Crystal & Space group & System & Theory & Result \\
\hline
ZrO2 & Pca21 & (110) surface, 3.6 Å film & r2SCAN & ionization energy 6.1 eV \\
triclinic ordered Ca₅N₂Se₀.₅S₁.₅ & P1, no. 1 & - & r2SCAN & volume per atom 21 Å^3/atom \\
tetragonal Ga₁₂TiY₃ & P4/mmm, no. 123 & neutral interstitial Ga (Gaᵢ), 32-site supercell & LDA & density of states within about 0.4 eV of the Fermi energy 0.405 states/eV per atom \\
(110)-oriented monoclinic Sc₆As₂S surface & C2/m, no. 12 & 14.1 Å thick film & PET-OMat-S (machine-learned potential) & γ_surf 1.3 J m-2 \\